Calculated properties

[rev-vdW-DF2] Sn₂TeS₂ (R3̄m): E_f = -0.3 eV/atom
[r2SCAN] ZrAg3Si (P21/m): E_f = -0.4 eV/atom
[r²SCAN+U] NiCuKF₆ (Pnma): E_f = -2.2 eV/atom
[PBEsol] Co₂ZrSm₂Si₃ (Cmcm): E_f = -0.8 eV/atom
[r2SCAN] InCo₆N₃ (P4̄m2): E_f = 0.3 eV/atom
[r2SCAN] SnAlNi₃ (P3̄m1): E_f = -0.4 eV/atom
[r²SCAN+rVV10] MoSi₂O₆ (C2/m): E_f = -2.7 eV/atom
[r2SCAN] Ga₄YN₅ (R3m): E_f = -0.8 eV/atom
[r2SCAN] Zr₃Hf₄N (C2): E_f = -0.5 eV/atom
[r²SCAN+rVV10] SbO(AsO4) (P212121), no spin: E_f = -1.4 eV/atom
[r2SCAN] V₂NdBaO₆ (P4/mmm): E_f = -3.1 eV/atom
[r²SCAN+rVV10] SnZr₂O₆ (P3̄m1): E_f = -3.1 eV/atom
[r2SCAN] Y₂GeO (I4̄2d): E_f = -1.9 eV/atom
[r²SCAN+rVV10] SnCd₃Ru (R3̄m): E_f = 0.0 eV/atom
[r²SCAN+rVV10] Rh₂Nb₃As₂ (Pbam): E_f = -0.5 eV/atom
[r2SCAN] Cu₅LaSi (C2/m): E_f = -0.3 eV/atom
[r²SCAN+rVV10] PdCu₃SbSe₅ (P2₁2₁2₁): E_f = -0.2 eV/atom
[r2SCAN] GaBa₂Ge₂ (Cmcm): E_f = -0.6 eV/atom
[r²SCAN+rVV10] YSbSe4 (P21/m): E_f = -1.0 eV/atom
[r²SCAN+U] BiFe4SbO9 (Pmc21): E_f = -1.6 eV/atom
[r2SCAN] GaKSiO₄ (P31c): E_f = -2.6 eV/atom
[r2SCAN] MoCrSc₂N₅ (P1̄): E_f = -1.2 eV/atom
[r2SCAN] GaAuSiF₆ (P1): E_f = -2.7 eV/atom
[r2SCAN] MnP (F-43m): E_f = -0.2 eV/atom; vs measured: MnP (Pnma): formation enthalpy -23 kcal/mol (298 K)